| crystal | space group | method | result |
|---|---|---|---|
| monoclinic CaYb(CN2)Br2 | Cm | r²SCAN + SOC | energy separation of the spin-split valence bands 15 meV; valence-band spin-splitting coefficient α 0.06 eV Å; CB spin splitting 0.00 meV |
| C34H32N2O4 | P-1 | r²SCAN + SOC | energy separation of the spin-split valence bands 0.00 meV; valence-band spin-splitting coefficient α 0.00 eV Å; CB spin splitting 0.00 meV; k-linear conduction-band spin-splitting coefficient 0.00 eV Å |
| orthorhombic CsRb2VO4 | Pmn21 | r²SCAN + SOC | energy separation of the spin-split valence bands 0.00 meV; CB spin splitting 0.00 meV |
| tetragonal YAgCdF6 | P42nm | r²SCAN + SOC | energy separation of the spin-split valence bands 5 meV; CB spin splitting 0.00 meV |
| trigonal Nb3SBrCl6 | P3m1 | r²SCAN + SOC | energy separation of the spin-split valence bands 0.00 meV; CB spin splitting 0.00 meV |
| rhombohedral LiPaCS | R-3m | r²SCAN + SOC | energy separation of the spin-split valence bands 0.00 meV; valence-band spin-splitting coefficient α 0.00 eV Å; CB spin splitting 0.00 meV; k-linear conduction-band spin-splitting coefficient 0.00 eV Å |
| monoclinic CuInSeS | Cc | r²SCAN + SOC | energy separation of the spin-split valence bands 11 meV; valence-band spin-splitting coefficient α 0.57 eV Å; CB spin splitting 6 meV; k-linear conduction-band spin-splitting coefficient 0.62 eV Å |
| K3Lu(PO4)2 | P21/m | r²SCAN + SOC | energy separation of the spin-split valence bands 0.00 meV; valence-band spin-splitting coefficient α 0.00 eV Å; CB spin splitting 0.00 meV; k-linear conduction-band spin-splitting coefficient 0.00 eV Å |
| orthorhombic LaTeBr | Pnma | r²SCAN + SOC | energy separation of the spin-split valence bands 0.00 meV; valence-band spin-splitting coefficient α 0.00 eV Å; CB spin splitting 0.00 meV; k-linear conduction-band spin-splitting coefficient 0.00 eV Å |
| tetragonal CsSnBrCl2 | I4/mcm | r²SCAN + SOC | energy separation of the spin-split valence bands 0.00 meV; valence-band spin-splitting coefficient α 0.00 eV Å; CB spin splitting 0.00 meV; k-linear conduction-band spin-splitting coefficient 0.00 eV Å |
| monoclinic Cs3Rb2AtO6 | C2/m | r²SCAN + SOC | energy separation of the spin-split valence bands 0.00 meV; valence-band spin-splitting coefficient α 0.00 eV Å; CB spin splitting 0.00 meV; k-linear conduction-band spin-splitting coefficient 0.00 eV Å |
| CaGa2Br6 | R3 | r²SCAN + SOC | energy separation of the spin-split valence bands 15 meV; valence-band spin-splitting coefficient α 0.09 eV Å; CB spin splitting 0.00 meV |
| orthorhombic Al2Te5 | Cmc21 | r²SCAN + SOC | energy separation of the spin-split valence bands 120 meV; valence-band spin-splitting coefficient α 1.4 eV Å; CB spin splitting 44 meV |
| monoclinic K2Pt(CN)4Br2 | P21/c | r²SCAN + SOC | energy separation of the spin-split valence bands 0.00 meV; valence-band spin-splitting coefficient α 0.00 eV Å; CB spin splitting 0.00 meV; k-linear conduction-band spin-splitting coefficient 0.00 eV Å |
| SrAuScS3 | Pnma | r²SCAN + SOC | energy separation of the spin-split valence bands 0.00 meV; valence-band spin-splitting coefficient α 0.00 eV Å; CB spin splitting 0.00 meV; k-linear conduction-band spin-splitting coefficient 0.00 eV Å |
| tetragonal RbPb2Br5 | I4/mcm | r²SCAN + SOC | energy separation of the spin-split valence bands 0.00 meV; valence-band spin-splitting coefficient α 0.00 eV Å; CB spin splitting 0.00 meV; k-linear conduction-band spin-splitting coefficient 0.00 eV Å |
| monoclinic LiGa(NH2)4 | P21/c | r²SCAN + SOC | energy separation of the spin-split valence bands 0.00 meV; valence-band spin-splitting coefficient α 0.00 eV Å; CB spin splitting 0.00 meV; k-linear conduction-band spin-splitting coefficient 0.00 eV Å |
| triclinic C2H7N11 | P-1 | r²SCAN + SOC | energy separation of the spin-split valence bands 0.00 meV; valence-band spin-splitting coefficient α 0.00 eV Å; CB spin splitting 0.00 meV; k-linear conduction-band spin-splitting coefficient 0.00 eV Å |
| orthorhombic Ag3NbSe2S2 | Cmm2 | r²SCAN + SOC | energy separation of the spin-split valence bands 9 meV; valence-band spin-splitting coefficient α 0.17 eV Å; CB spin splitting 0.00 meV; k-linear conduction-band spin-splitting coefficient 0.05 eV Å |
| monoclinic Cs3Sr2PaO6 | C2/m | r²SCAN + SOC | energy separation of the spin-split valence bands 0.00 meV; valence-band spin-splitting coefficient α 0.00 eV Å; CB spin splitting 0.00 meV; k-linear conduction-band spin-splitting coefficient 0.00 eV Å |
| tetragonal Na2CuNbS4 | P-42m | r²SCAN + SOC | energy separation of the spin-split valence bands 0.00 meV; CB spin splitting 0.00 meV |
| LaBr2Cl | P21/m | r²SCAN + SOC | energy separation of the spin-split valence bands 0.00 meV; valence-band spin-splitting coefficient α 0.00 eV Å; CB spin splitting 0.00 meV; k-linear conduction-band spin-splitting coefficient 0.00 eV Å |
| cubic Fr2SnCl6 | Fm-3m | r²SCAN + SOC | energy separation of the spin-split valence bands 0.00 meV; valence-band spin-splitting coefficient α 0.00 eV Å; CB spin splitting 0.00 meV; k-linear conduction-band spin-splitting coefficient 0.00 eV Å |
| trigonal TlHgGaF6 | P312 | r²SCAN + SOC | energy separation of the spin-split valence bands 1 meV; CB spin splitting 0.00 meV |